Simulation summary

a-Si₂N₂O with 1.7 NH₂/nm², 3.4 OH/nm² and 3.4 NH/nm², surface O atom (bonded to Si, and to Hf of the adsorbate; accepting an H bond from N; 0.3 Å below the adsorbate-free surface's top heavy atom) beside intact adsorbed HfI4, coverage 0.85 per nm² by r²SCAN on r²SCAN+rVV10 geometries (remark: one small patch, and a learned potential made the glass; the surface is metastable, as it has a lower form; a bond of the surface opens) → O Bader charge (ground state) -1.50 e, Q_Bader of O (final state, incl. core-hole charge) -0.88 e
RuSi (space group Pm-3m), Ag migration by the vacancy mechanism, on Ru's site, paired with a vacancy of Ru by PBEsol on r²SCAN geometries (remark: not checked against measurements; an upper bound; activation energies built on it missed their lab check) → barrier to long-range 3D migration 3.75 eV, highest saddle-point energy for solute jumps, relative to the most stable solute–vacancy pair 1.79 eV
aminated monoclinic HfO2(001), with 3.8 bridging NH2 and 3.8 bridging OH per nm², reaction N-H* + AlMe3 → N-AlMe2* + CH4 (first ligand exchange), 1.06 nm² cell by RPBE//r²SCAN+rVV10 (remark: not checked against measurements) → energy of adsorption of the unreacted species (exothermic taken as negative) -0.13 eV, energy of the separated products relative to the separated reactants -1.22 eV, overall reaction energy at the most favourable site found (isolated reactants → isolated products) -1.31 eV, ΔE_rxn from separated reactants to products still adsorbed on the surface -1.09 eV, energy change on desorption of the product molecule (adsorbed → gas) -0.14 eV
freestanding (101)-oriented monoclinic Hf₀.₅Zr₀.₅O₂ (P21/c) thin film with a thickness of 3 cation layers, Hf and Zr in alternate planes, bare by r²SCAN+rVV10 (remark: this method missed its lab check; the film left that phase as it relaxed, and what it became depends on the search) → deviation of the cation interplanar spacing d_1,2 from its bulk value (planes indexed from the higher-vacuum-level surface) -33.4 %, deviation of the cation interplanar spacing d_2,3 from its bulk value (planes indexed from the higher-vacuum-level surface) -36.0 %
monoclinic gallium oxide, calcium dopant on a gallium site, charge +1, spin 1, on the Ga site with 6 O at a mean 2.00 Å, about C1 symmetry, nucleus: O with 2 Ga at 1.88 Å and 1 Ca at 2.24 Å, 3.45 Å from the atom with the most spin by DD-PBE0 on HSE06 geometries → ¹⁷O isotropic hyperfine coupling constant -40.9 MHz, anisotropic ¹⁷O hyperfine coupling constant b (A∥ = a + 2b) -45.9 MHz, oxygen-17 quadrupole coupling constant (QCC) -7.86 MHz, site spin magnetisation (Voronoi-cell integration) 0.577 electrons
reaction Al(CH3CH(CH2)CH3)3* → Al(CH3CH(CH2)CH3)2* + CH3CH(CH2)CH3* on Al/Sc-terminated Al3Sc(111) precovered with 10.3 Sc per nm², 2.03 nm² cell by harmonic transition-state theory on r²SCAN+rVV10//rev-vdW-DF2 (remark: the same calculation in rev-vdW-DF2 missed its lab check on clean surfaces' barriers; the surface itself rearranges; may include the slab's own magnetism; no saddle was found on the path; may be too fast, as any rise to the separated fragments isn't counted) → log10 kf(200 °C) in s⁻¹ 9.8, log10 kf(300 °C) in s⁻¹ 10.6, log10 kf(400 °C) in s⁻¹ 11.2, log10 of the reactive sticking coefficient at 300 °C 0.0
zinc-blende GeSi (space group F4̄3m, cubic), boron dopant on a silicon site neighboring a fluorine interstitial, an ordered alloy, charge -1, spin 1/2, about C3v symmetry, nucleus: Si with 4 Ge at 2.36 to 2.40 Å, 2.36 Å from the atom with the most spin, mean of 3 alike by PBEsol on HSE06 geometries (remark: this charge is never the stable one; probably depends on the cell's size; the isotropic part lacks core polarization) → ²⁹Si Fermi contact term -60.6 MHz, anisotropic ²⁹Si hyperfine constant b (A∥ = a + 2b) -1.90 MHz
zinc-blende gallium phosphide (space group F4̄3m, cubic), tin dopant on a phosphorus site, in its lowest form at each charge by HSE (remark: not checked against measurements) → relaxation volume ΔV_rel of the -1 charge state, Fermi energy at the valence band edge 15.6 Å3, relaxation volume in charge state -1 with the Fermi level at the conduction band minimum 18.8 Å3, strain derivative of the defect formation energy, dE_f/dε, for biaxial tension in the (001) plane, q = -1, EF at the VBM -97 meV/%, strain coefficient of the formation energy for uniaxial stress along [110], tension positive, charge state q = -1, EF = VBM -48 meV/%
dissociation of adsorbed NH₃ into adsorbed NH₂ and H on the Si/Ti-terminated Ti₅Si₃(0001) surface by optB88-vdW//rev-vdW-DF2 (remark: the same calculation in rev-vdW-DF2 missed its lab check; the program warned about an electronic state) → barrier height from the adsorbed reactant to the transition state 0.73 eV, ETS − E(gas-phase reactant) -0.53 eV
fcc Rh(111) / melt-quenched W₂N (≈ 10 Å) / fcc Rh(111) trilayer, mean of 3 small samples, listed from the bottom up, close-packed rows parallel, the two leads aligned by r²SCAN + Landauer transport (remark: this method missed its lab check on sharp joins of pure metals; a learned potential made the glass; it has moments that may be an artifact) → resistance–area product (RA) 2.80 fΩ m²
zircon (ZrSiO₄), lanthanum dopant on a zirconium site neighboring a hydrogen interstitial, charge +1, spin 1/2, about C1 symmetry, nucleus: Si with 4 O at 1.60 to 1.68 Å, 1.68 Å from the atom with the most spin by HSE (remark: this charge is never the stable one) → site spin magnetisation (Voronoi-cell integration) -0.007 electrons, s-orbital spin population in the atom's PAW sphere -0.002 electrons, spin-up minus spin-down p occupation in the atom's PAW sphere -0.006 electrons
a 5-atom Sn cluster on Mo(110), with half a layer of O in threefold hollows (2×1), lowest form found, unreacted with the surface by r²SCAN+rVV10 (remark: this method missed its lab check; a larger cell may hold a lower, longer shape) → per-atom dissociation energy of the supported cluster into isolated adatoms -0.02 eV, energy to remove one atom from the cluster as an isolated adatom 0.26 eV, per-atom atomisation energy of the adsorbed cluster into gas-phase atoms, leaving the clean slab 3.56 eV, energy cost of dividing into two surface-bound clusters with 3 and 2 atoms 0.00 eV
one Br atom + pristine 1L-WSe₂ (1H phase, no substrate) by rev-vdW-DF2 on r²SCAN+rVV10 geometries (remark: r2SCAN+rVV10 missed the one such barrier measured; bonds of the sheet break open; new bonds form within the sheet; partly strain, at r2SCAN+rVV10's lattice constant) → transition-state energy ETS for penetration (isolated-atom reference) 6.56 eV, transition-state energy for passing through the sheet, relative to ½ Br₂ 7.79 eV
surface step SiCl₄* → SiCl₃* + Cl* on the Ni termination of δ-Ni₂Si(100) (cell axes b < a < c) covered beforehand with 2.9 PF₃ per nm², 1.05 nm² cell by optB88-vdW//rev-vdW-DF2 (remark: the same calculation in rev-vdW-DF2 missed its lab check on clean surfaces' barriers; the layer rearranges into a higher form than its reference, and a lower one may exist; the saddle is mainly another motion than the bond's breaking; the clean surface's value is doubtful) → coverage-induced shift of the transition-state energy from its clean-surface value, both relative to the gas phase 0.20 eV
2H-aluminum nitride, hafnium dopant on an aluminum site neighboring an yttrium dopant on an aluminum site, in its lowest form at each charge by HSE (remark: not checked against measurements) → relaxation volume ΔV_rel of the +1 charge state, Fermi energy at the valence band edge 20.2 Å3, relaxation volume in charge state +1 with the Fermi level at the conduction band minimum 27.2 Å3, strain derivative of the defect formation energy, dE_f/dε, for biaxial tension in the (001) plane, q = +1, EF at the VBM -411 meV/%, lowest slope of formation energy vs. tensile strain among defect orientations, uniaxial stress along [100], charge +1, Fermi level at the valence band maximum -147 meV/%, max ∂E_form/∂ε for [100] uniaxial stress, tension positive, maximum taken over orientations, charge state q = +1, εF = VBM -145 meV/%
bare (0001)-oriented Ru, band of the symmetric Ru-Si stretch of SiH bonded to three Ru (one mode per cell) at the reacting site before the step SiH2* → SiH* + H* (earlier: SiH4 dissociates at its bond to H, then the fragment gives H to the face), 1.0 nm² cell by r²SCAN+rVV10 (remark: one H had left the Si atom beforehand, which the equation doesn't show) → mean length of the bonds involved in the stretch 2.350 Å, bond-projected interatomic force constant in Cartesian coordinates 7.1 eV/Å²
gaseous AlMe2(CH2Ph), name: (benzyl)dimethylaluminium by binary-encounter-Bethe (BEB) theory on G0W0 levels//ωB97X-D3(BJ) (remark: this method missed its lab check) → total electron-impact ionization cross section at the peak 27.1 Å²
gaseous TaCl4(Me-amd)⁻, doublet, anion of: tetrachloro(N,N'-dimethylacetamidinato)tantalum by ωB97X-D3(BJ) → q_Hirshfeld(Ta) 0.46 e, least positive chlorine partial atomic charge (Hirshfeld) -0.36 e, highest net charge on an individual chlorine atom from Hirshfeld population analysis -0.28 e, summed Hirshfeld atomic charges of the N,N'-dimethylacetamidinato ligand -0.20 e, Hirshfeld ρs(Ta) 0.75, lowest spin population on an individual chlorine atom from Hirshfeld analysis 0.02
Ni-Al compound Ni₂Al₃ (space group P3̄m1, trigonal), tin dopant on an aluminum site, the lowest of the inequivalent sites by optB86b-vdW on r²SCAN geometries (remark: not checked against measurements) → solution energy of Sn relative to bulk Sn and bulk Al 0.75 eV
hydroxylated α-Al₂O₃(0001) (15.3 bridging OH nm⁻²), reaction O-SiH2(NEt2)* + H2O → O-SiH2(OH)* + HNEt2 (co-reactant's ligand exchange; following O-H* + SiH2(NEt2)2 → O-SiH2(NEt2)* + HNEt2; the grafted Si is bonded to one O of the surface), 1.37 nm² cell by r²SCAN+rVV10 (remark: this method missed its lab check on barriers; a higher saddle may lie on the way) → Ea (from the adsorbed state) 1.82 eV, transition-state energy relative to the separated reactants 1.13 eV, reverse barrier from the adsorbed products 2.12 eV
amorphous SiO2 with 4.1 OH per nm², surface O atom (bonded to H and Si, and to Ru of the adsorbate; donating an H bond to O; 1.6 Å below the adsorbate-free surface's top heavy atom) beside the adsorbed product of the step O-H* + O-Ru(EtCp)* → (O)2Ru* + EtCpH (earlier: Ru(EtCp)(dmpd) binds at O-H and loses dmpd as Hdmpd; dmpd = 2,4-dimethylpentadienyl), coverage 0.69 per nm² by r²SCAN ΔSCF on r²SCAN+rVV10 geometries (remark: its lab check passed, but had no case like this; one small patch, and a learned potential made the glass; the surface is metastable, as it has a lower form; the product may have lower forms) → EB(O 1s) (adsorbate-free surface E_vac = 0, calibrated to one experimental line) 538.40 eV, oxygen 1s core-electron binding energy shift (ΔCEBE) from the same level in the substrate 0.20 eV, initial-state contribution to the substrate-referenced oxygen 1s binding-energy shift 0.26 eV, O 1s final-state shift vs. the substrate line -0.06 eV
Co diffusion along the coincidence interface of Cu(111) with N-terminated wurtzite AlN(000-1), matched at 13:9 surface cells, rotated by 13.9°, AlN strained by -2.2% and -2.2% by r²SCAN (remark: this method missed its lab check; an idealized interface; the cell's two interfaces act on each other across the thin layer) → Em of the substitutional Co–Cu vacancy pair along [1̄01] 1.33 eV, Em of the substitutional Co–Cu vacancy pair along [12̄1] 1.33 eV
H₃O⁺-mediated Si–O bond hydrolysis in SiH₂(GeH₃)–OH (SiGe cluster model) in aqueous solution, 3 further explicit waters, etchant at 1 mol/L, associative path by ωB97M-V/C-PCM//B3LYP-D4 (remark: this method missed its lab check; in ωB97M-V/SMD it lies below a neighboring minimum, so is no barrier from that side; probably too high, as the hydronium must stay beside the bond) → first transition-state free energy with respect to infinitely separated reactants (silicon–oxygen bond formation and hydrogen transfer, 25 °C) 44.4 kJ mol⁻¹, ΔG‡ of the second TS (Si–O scission with H transfer, 25 °C) measured from the separated reactants 46.8 kJ mol⁻¹
Al(CH3CH(CH2)CH3)2(MeCp) adsorbed on Al-terminated D023-ZrAl3(110) by rev-vdW-DF2 (remark: this method missed its lab check on binding energies) → adsorption free energy in the harmonic approximation at 200 °C and 10 Pa 0.18 eV, adsorption free energy in the harmonic approximation at 300 °C and 10 Pa 0.50 eV, adsorption free energy in the harmonic approximation at 400 °C and 10 Pa 0.81 eV
Ge:Mg (Fd-3m, 3.12 at.% substitutional, N_Mg = 1.4×10²¹ cm⁻³), periodic array of neutral dopants, at the undoped r2SCAN lattice, conduction band edge taken at L by r²SCAN (remark: not checked against measurements) → spin-orbit correction to the Fermi level's depth below the valence band maximum of the undoped host with rigid bands at the same hole density 0.094 eV
aqueous HO₂⁻ etch step that breaks the Ta-O bond of the Ta₂O₅ model cluster TaO(OH)₂-OTaO(OH)₂ but not the etchant's O-O bond, 3 further explicit waters, etchant at 1 mol/L, a path on which the metal first binds the new group by PBE0-D3(BJ)/SMD//B3LYP-D4 (remark: this method missed its lab check; the metal has fewer neighbors than in many solids, so may react far more easily than its film; the metal may hold too few waters; ωB97M-V's barriers on metals are below measured ones; forms with a further bridge, which can be much lower, were left out) → effective activation Gibbs energy at 25 °C (maximum rise above the lowest preceding minimum, reactants included) 64.7 kJ mol⁻¹
rutile germanium dioxide, chromium dopant on a germanium site, charge +1, spin 1/2, about D2h symmetry by PBEsol on HSE06 geometries → net spin magnetization summed over all Cr sites 1.09 electrons, net spin magnetization summed over all Ge sites 0.04 electrons, net spin magnetization summed over all O sites -0.14 electrons
adsorbate-free W (110) facet, Ti atom (in C4H12N2Ti; bonded to 2 N, and to 3 W of the surface) of the adsorbed product of the step Ti(NMe2)3* → Ti(NMe2)2* + NMe2* (earlier: Ti(NMe2)4 dissociates at its bond to NMe2), coverage 0.88 per nm² by r²SCAN+rVV10 (remark: the product may have lower forms) → smallest bonded Ti–N distance 1.94 Å, distance from Ti to its farthest bonded N neighbor 2.08 Å, distance from Ti to the nearest surface W atom 2.63 Å, longest Ti–W bond length to the surface 3.10 Å, z − z(top heavy atom of the adsorbate-free surface) 2.2 Å
gaseous AsMe2(tBu), name: (tert-butyl)dimethylarsine by binary-encounter-Bethe (BEB) theory on Hartree-Fock orbitals with an ωB97M-V threshold (remark: not checked against measurements) → total electron ionization cross section at 10 eV 0.497 Å², total electron ionization cross section at 12 eV 1.23 Å², total electron ionization cross section at 15 eV 2.97 Å², total electron ionization cross section at 20 eV 7.57 Å², total electron ionization cross section at 30 eV 14.3 Å², total electron ionization cross section at 50 eV 19.6 Å²
niobium nitride (Nb₄N₃) (space group I4/mmm, tetragonal), hydrogen hopping between interstitial positions, at the highest saddle for diffusion within the (001) plane, H next to 1 N by r²SCAN (remark: rough, from a coarse k-mesh) → V_rel 4.5 Å3
alpha-gallium nitride, silicon dopant on a gallium site neighboring interstitial nitrogen, charge +1, Cs symmetry, local vibrational mode: the highest of 11, mainly a stretch of N-N by PBEsol at r²SCAN's lattice → harmonic wavenumber ν̃ 1278 cm⁻¹
trinickel silicide (space group Pm3̄m, cubic), lithium diffusion via vacancies, on Ni's site, paired with a vacancy of Ni by optB86b-vdW on r²SCAN geometries (remark: not checked against measurements; an upper bound; activation energies built on it missed their lab check) → barrier to long-range 3D migration 0.91 eV, highest saddle-point energy for solute jumps, relative to the most stable solute–vacancy pair 0.45 eV